Si3Ge (P-4m2) with V on 2.08% of the Si sites (7.5×10²⁰ cm⁻³), ordered alloy, periodic array of neutral dopants, site beside 2 Si and 2 Ge, at the undoped r2SCAN lattice, site symmetry mm2, no spin-orbit coupling; TASK on r²SCAN geometries (remark: not checked against measurements; another form is close in energy, and other methods may prefer it); mean energy of the minority-spin V d level in the conduction band above the valence band edge 2.02 eV; bottom of the minority-spin V d level in the conduction band above the valence band edge 1.17 eV; upper band edge of the V d level (minority spin) in the CB above the VB edge 3.71 eV; filling fraction of the minority-spin V d level resonant with the conduction band 0.0 %; V projection of the minority-spin V d-like band in the CB 42 %